Within r²SCAN+rVV10 with HSE06 band edges, As at the Hf position in 1T-HfS2 (remark: a further charge may be stable; this method missed its lab check) is found to have a highest stable charge state of 0.00 e and a lowest stable defect charge state of -1 e.

The reaction In* + 3 F* + 3 Hhfac(g) → In vacancy + In(hfac)3(g) + 3 HF(g) at a top In atom (originally bonded to 3 O and 3 F) on fluorine-terminated bixbyite-type In2O3(111) with a F surface density of 3.4 nm⁻² (1.78 nm² supercell) was studied in RPBE//r²SCAN+rVV10 (remark: r2SCAN+rVV10 missed its lab check on which materials etch), where its overall ΔE per removed atom equals 3.00 eV.